Computed values

With r2SCAN, we obtain for C at the Σ19 (116)[1-10] symmetric tilt grain boundary in bcc Mo (one solute atom per 0.61 nm²) (remark: not checked against measurements) a free-surface segregation energy from an interstitial site in bulk Mo (negative if bound) (solute left where the cleavage finds it) of -2.42 eV.
With r2SCAN, we obtain for carbon segregated at the Mo(110)∥Ru(0001) coincidence interface (one solute atom per 1.05 nm², matched at 15:16 surface cells, rotated by 24.7°, Ru strained by 3% and 0.9%) (remark: not checked against measurements; an idealized interface, with no sites tried inside the Ru) a free-surface segregation energy from an interstitial site in bulk Mo (negative if bound) (solute on the Ru fracture surface) of -1.63 eV.
Calculations on H at the Mo(110)/TiN(001) coincidence interface (one solute atom per 0.84 nm², matched at 12:10 surface cells, rotated by 26.2°, TiN strained by -1.9% and -4.1%) with r2SCAN (remark: not checked against measurements; an idealized interface, with no sites tried inside the TiN; the fracture surfaces are metastable) yield a free-surface segregation energy from an interstitial site in bulk Mo (negative if bound) (solute on the Mo fracture surface) of -1.61 eV.
With r2SCAN, we obtain for O at the coincidence interface of Mo(110) with Al-terminated α-Al2O3(0001) (one solute atom per 0.77 nm², matched at 11:4 surface cells, rotated by 7.1°, Al2O3 strained by 2.4% and -3.9%) (remark: not checked against measurements; an idealized interface, with no sites tried inside the Al2O3; the cell's two interfaces act on each other across the thin layer) a free-surface segregation energy from an interstitial site in bulk Mo (negative if bound) (solute on the Mo fracture surface) of -3.67 eV.
Calculations on carbon segregated at the Mo(110)∥N-terminated wz-AlN(000-1) coincidence interface (one solute atom per 0.84 nm², matched at 6:5 surface cells, rotated by 19.5°, AlN strained by 1.4% and -0.6%) with r2SCAN (remark: not checked against measurements; an idealized interface, with no sites tried inside the AlN) yield a free-surface segregation energy from an interstitial site in bulk Mo (negative if bound) (solute on the Mo fracture surface) of -1.68 eV.
With r2SCAN, we obtain for solute O at the Mo(110)/bcc-Ta(110) CSL heterointerface (one solute atom per 0.63 nm², matched at 9:8 surface cells, rotated by 19.5°, Ta strained by 1.1% and 1.1%) (remark: not checked against measurements; an idealized interface, with no sites tried inside the Ta; an atom of the conductor has entered the other material) a free-surface segregation energy from an interstitial site in bulk Mo (negative if bound) (solute on the Ta fracture surface) of -5.17 eV.
With r2SCAN, we obtain for interfacial C in the Mo(110)/Ta-TaN(0001) coincidence interface (Ta-terminated TaN, WC structure type) (one solute atom per 1.05 nm², matched at 15:14 surface cells, rotated by 0.4°, TaN strained by 1.4% and -0.7%) (remark: not checked against measurements; an idealized interface, with no sites tried inside the TaN; the host has moments that may be an artifact) a free-surface segregation energy from an interstitial site in bulk Mo (negative if bound) (solute on the TaN fracture surface) of -2.03 eV.
With r2SCAN, we obtain for nitrogen segregated at the Mo(110)∥Ti(0001) coincidence interface (one solute atom per 1.05 nm², matched at 15:14 surface cells, rotated by 0.4°, Ti strained by 1.4% and -0.6%) (remark: not checked against measurements; an idealized interface, with no sites tried inside the Ti; the partner has distorted; the host has moments that may be an artifact) a free-surface segregation energy from an interstitial site in bulk Mo (negative if bound) (solute on the Ti fracture surface) of -3.61 eV.